First-principles data

compound, symmetry, case, observed, method, remark, result
TiNbGe4, No. 38, -, -, r²SCAN, -, density of states within about 0.2 eV of the Fermi energy 0.525 states/eV per atom
Al4C, No. 166, -, -, r²SCAN, doubtful: it includes the strain energy of another functional's geometry, formation energy from the elements 0.3 eV/atom
Zn4SnSiO8, I-4, "neutral Cu interstitial, 28-atom cell, from the pure elements", -, LAK, doubtful: it includes the strain energy of another functional's geometry, formation energy 3.2 eV
B2 HfCo (110), No. 221, d_slab = 8.9 Å, -, PET-OMat-S (machine-learned potential), -, γ_surf 1.5 J/m²
ZrSiC2 (11-20), No. 160, d_slab = 9.9 Å, -, HSE06@PBE, -, ionization potential (IP) 4.0 eV
SnGeSeO3, -, 2D form, -, GGA-PBEsol, doubtful: the cell and its end members may not have kept one structure, enthalpy of mixing from the two-dimensional end members SnGeO4 and SnGeSe4 of the same structure type 87.94 meV/atom
ordered Mg0.5Cd0.5Cl2, No. 13, "2D form, layer count 2", -, PBE+D3(BJ), -, electron affinity χ 3.7 eV
LaYO3, P1, "neutral H interstitial, 30-atom cell, from the pure elements", -, MACE-MPA-0 (machine-learned potential), -, formation energy 0.7 eV
Ti2C, R-3m, "(11-20) surface, 7.7 Å film", -, GGA-PBE, -, work function Φ 3.1 eV
ordered Ga0.8Al0.2P0.2As0.8, No. 44, -, -, PET-OMat-S (machine-learned potential), -, atomic volume 23 A^3/atom
fluorite-type CoSi2, Fm-3m, -, "formation enthalpy -24.6 kcal/mol, or -0.356 eV/atom (298 K)", MACE-MPA-0 (machine-learned potential), -, formation energy from the elements -0.5 eV/atom
PbCdTe2, No. 166, -, -, PET-OMat-S (machine-learned potential), -, second-order elastic constant C44 16.49 GPa
WSSe, No. 164, -, -, rev-vdW-DF2, -, hole effective mass m_h* harmonically averaged over directions 0.821 m0
ordered Zr0.5Ti0.5Si2, No. 38, -, -, GGA-PBEsol, -, density of states within about 0.2 eV of the Fermi energy 0.230 states/eV per atom
GeSSe, -, "point defect I_S in a sheet, 1/12 substitution", -, r²SCAN, doubtful: it includes the strain energy of another functional's geometry, substitutional energy -0.3 eV
ordered Sc0.8In0.2N (110), No. 139, d_slab = 4.6 Å, -, revPBE, -, calculated minimum direct band gap 1.065 eV